## hafnon (HfSiO4), Au-for-Hf substitution (Au_Hf), sublattice concentration 1/8
GGA-PBEsol results
net spin magnetisation per cell: 1 Bohr magnetons
maximum local spin moment: 0.308 Bohr magnetons